{"formula": "Mg2ScTaO6", "sg": "R3", "case": "(0001) biaxial strain, ε_∥ = +1.5%, ε_⊥ = 0", "xc": "DFT (r2SCAN)", "mean nearest-neighbor separation [Å]": 2.013, "min. Ta–1NN distance [Å]": 1.944, "longest Ta–neighbour distance in the first coordination sphere [Å]": 2.076}
{"formula": "Ba2Ca2P2O", "sg": "I4/mmm", "case": "lattice parameters set to Ba2Sr2P2O values", "xc": "DFT-PBEsol", "mean nearest-neighbor separation [Å]": 2.737, "average nearest-neighbor distance at the 2-coordinate Ca site [Å]": 2.412}
{"formula": "Lu4SnC2Bi", "sg": "P-6m2", "case": "lattice parameters set to Lu4SnC2Sb values", "xc": "DFT-PBEsol", "mean nearest-neighbor separation [Å]": 2.577, "average nearest-neighbor distance at the 12-coordinate Bi site [Å]": 3.351}
{"formula": "wurtzite indium(III) phosphide", "sg": "P6_3mc", "case": "(10-10) biaxial strain, ε_∥ = -4.5%, ε_⊥ = 0", "xc": "DFT (r2SCAN)", "mean nearest-neighbor separation [Å]": 2.477, "min. In–1NN distance [Å]": 2.477, "longest In–neighbour distance in the first coordination sphere [Å]": 2.491}
{"formula": "VAu", "sg": "Pmma", "case": "lattice parameters set to VPt values", "xc": "DFT-PBEsol", "mean nearest-neighbor separation [Å]": 2.659, "average nearest-neighbor distance at the 12-coordinate Au site [Å]": 2.696}
{"formula": "NbV2Zn3", "sg": "C2/m", "case": "lattice parameters set to NbV2Al3 values", "xc": "DFT (r2SCAN)", "mean nearest-neighbor separation [Å]": 2.669, "average nearest-neighbor distance at the 12-coordinate Zn site [Å]": 2.769}
{"formula": "La2NiCuC", "sg": "P4/mmm", "case": "lattice parameters set to La2NiZnC values", "xc": "DFT (r2SCAN)", "mean nearest-neighbor separation [Å]": 2.455, "average nearest-neighbor distance at the 22-coordinate Cu site [Å]": 3.742}
{"formula": "InSb3SeTe5", "sg": "R3m", "case": "lattice parameters set to BiSb3SeTe5 values", "xc": "r2SCAN+D3(BJ)", "mean nearest-neighbor separation [Å]": 2.986, "average nearest-neighbor distance at the 6-coordinate In site [Å]": 2.940}
{"formula": "RbMgBiBr6", "sg": "P312", "case": "lattice parameters set to CsMgBiBr6 values", "xc": "hybrid DFT (HSE06)", "mean nearest-neighbor separation [Å]": 2.831, "average nearest-neighbor distance at the 6-coordinate Rb site [Å]": 3.651}
{"formula": "La3ScS4", "sg": "Cmmm", "case": "lattice parameters set to La3YS4 values", "xc": "DFT (r2SCAN)", "mean nearest-neighbor separation [Å]": 2.826, "average nearest-neighbor distance at the 6-coordinate Sc site [Å]": 2.754}
{"formula": "YAgAu2", "sg": "P4/mmm", "case": "lattice parameters set to YRhAu2 values", "xc": "DFT (r2SCAN)", "mean nearest-neighbor separation [Å]": 2.882, "average nearest-neighbor distance at the 12-coordinate Ag site [Å]": 2.950}
{"formula": "RuMo3CN", "sg": "Imm2", "case": "lattice parameters set to TiMo3CN values", "xc": "DFT (r2SCAN)", "mean nearest-neighbor separation [Å]": 2.048, "average nearest-neighbor distance at the 3-coordinate Ru site [Å]": 2.104}
{"formula": "Sc4BiSb3Te4", "sg": "I4mm", "case": "lattice parameters set to Sc4BiSb3Se4 values", "xc": "DFT (r2SCAN)", "mean nearest-neighbor separation [Å]": 2.851, "average nearest-neighbor distance at the 5-coordinate Te site [Å]": 2.809}
{"formula": "AgBiF4", "sg": "I4_1/amd", "case": "(001) biaxial strain, ε_∥ = +2.4%, ε_⊥ = 0", "xc": "hybrid DFT (HSE06)", "mean nearest-neighbor separation [Å]": 2.442, "min. F–1NN distance [Å]": 2.405, "longest F–neighbour distance in the first coordination sphere [Å]": 2.953}
{"formula": "Al2SiSe", "sg": "I-42d", "case": "lattice parameters set to Al2SiTe values", "xc": "DFT (r2SCAN)", "mean nearest-neighbor separation [Å]": 2.539, "average nearest-neighbor distance at the 4-coordinate Se site [Å]": 2.665}
{"formula": "nickel(IV) oxide (NiO2)", "sg": "P6_3mc", "case": "(0001) biaxial strain, ε_∥ = +1.5%, ε_⊥ = 0", "xc": "HSE06+D3", "mean nearest-neighbor separation [Å]": 1.859, "min. Ni–1NN distance [Å]": 1.859, "longest Ni–neighbour distance in the first coordination sphere [Å]": 1.859}
{"formula": "MgZn3O4", "sg": "Cmmm", "case": "-3.6% uniaxial strain along [100], other dimensions held", "xc": "DFT (r2SCAN)", "mean nearest-neighbor separation [Å]": 2.089, "min. O–1NN distance [Å]": 2.077, "longest O–neighbour distance in the first coordination sphere [Å]": 2.161}
{"formula": "LiIBr2", "sg": "P6_3/mmc", "case": "+2% strain along the [1-100] axis, no transverse cell relaxation", "xc": "DFT (r2SCAN)", "mean nearest-neighbor separation [Å]": 2.746, "min. Br–1NN distance [Å]": 2.729, "longest Br–neighbour distance in the first coordination sphere [Å]": 2.834}
{"formula": "LiTaIrAl", "sg": "F-43m", "case": "(001) biaxial strain, ε_∥ = +4.5%, ε_⊥ = 0", "xc": "DFT (r2SCAN)", "mean nearest-neighbor separation [Å]": 2.734, "min. Al–1NN distance [Å]": 2.734, "longest Al–neighbour distance in the first coordination sphere [Å]": 2.734}
{"formula": "PdO2F", "sg": "C2221", "case": "on the lattice of NiO2F", "xc": "DFT (r2SCAN)", "mean nearest-neighbor separation [Å]": 1.637, "average nearest-neighbor distance at the 4-coordinate Pd site [Å]": 1.949}
{"formula": "InGa3PSb3", "sg": "P3m1", "case": "+2% uniaxial strain along [0001], other dimensions held", "xc": "DFT (r2SCAN)", "mean nearest-neighbor separation [Å]": 2.595, "min. Ga–1NN distance [Å]": 2.408, "longest Ga–neighbour distance in the first coordination sphere [Å]": 2.713}
{"formula": "ScZrRuCo", "sg": "P4mm", "case": "(100) biaxial strain, ε_∥ = +2.4%, ε_⊥ = 0", "xc": "DFT (r2SCAN)", "mean nearest-neighbor separation [Å]": 2.787, "min. Co–1NN distance [Å]": 2.762, "longest Co–neighbour distance in the first coordination sphere [Å]": 3.323}
{"formula": "FeTiF6", "sg": "P-1", "case": "lattice parameters set to MnTiF6 values", "xc": "DFT-PBEsol", "mean nearest-neighbor separation [Å]": 1.900, "average nearest-neighbor distance at the 6-coordinate Fe site [Å]": 2.006}
{"formula": "Hg3Se2Te", "sg": "Imm2", "case": "on the lattice of Cd3Se2Te", "xc": "DFT (r2SCAN)", "mean nearest-neighbor separation [Å]": 2.689, "average nearest-neighbor distance at the 4-coordinate Hg site [Å]": 2.718}
{"formula": "Cs2OsO2F4", "sg": "C2/m", "case": "+2.4% strain along the [001] axis, no transverse cell relaxation", "xc": "DFT (r2SCAN)", "mean nearest-neighbor separation [Å]": 2.159, "min. O–1NN distance [Å]": 1.737, "longest O–neighbour distance in the first coordination sphere [Å]": 1.737}
{"formula": "SrRh2Sn2", "sg": "I4/mmm", "case": "lattice parameters set to SrAg2Sn2 values", "xc": "DFT (r2SCAN)", "mean nearest-neighbor separation [Å]": 2.872, "average nearest-neighbor distance at the 4-coordinate Rh site [Å]": 2.660}
{"formula": "HfTi2NbN4", "sg": "Pmm2", "case": "on the lattice of HfZr2NbN4", "xc": "DFT (r2SCAN)", "mean nearest-neighbor separation [Å]": 2.246, "average nearest-neighbor distance at the 6-coordinate Ti site [Å]": 2.265}
{"formula": "Ti2SSe3", "sg": "Pm", "case": "+3% uniaxial strain along [100], other dimensions held", "xc": "rVV10", "mean nearest-neighbor separation [Å]": 2.510, "min. Se–1NN distance [Å]": 2.573, "longest Se–neighbour distance in the first coordination sphere [Å]": 2.610}
{"formula": "WMoSi2C4", "sg": "P3m1", "case": "+2% strain along the [0001] axis, no transverse cell relaxation", "xc": "DFT (r2SCAN)", "mean nearest-neighbor separation [Å]": 1.938, "min. C–1NN distance [Å]": 1.893, "longest C–neighbour distance in the first coordination sphere [Å]": 2.149}
{"formula": "Pt4Pd3Si", "sg": "I4/mmm", "case": "applied [110]–[001] shear of +2.25%", "xc": "DFT (r2SCAN)", "mean nearest-neighbor separation [Å]": 2.665, "min. Pt–1NN distance [Å]": 2.632, "longest Pt–neighbour distance in the first coordination sphere [Å]": 2.849}
{"formula": "LaTaO4", "sg": "Cmc21", "case": "+3% biaxial strain in the (100) plane, other dimensions held", "xc": "hybrid DFT (HSE06)", "mean nearest-neighbor separation [Å]": 2.037, "min. La–1NN distance [Å]": 2.410, "longest La–neighbour distance in the first coordination sphere [Å]": 3.204}
{"formula": "W5Ag", "sg": "Cmmm", "case": "(001) biaxial strain, ε_∥ = +2%, ε_⊥ = 0", "xc": "DFT (r2SCAN)", "mean nearest-neighbor separation [Å]": 2.747, "min. W–1NN distance [Å]": 2.710, "longest W–neighbour distance in the first coordination sphere [Å]": 3.328}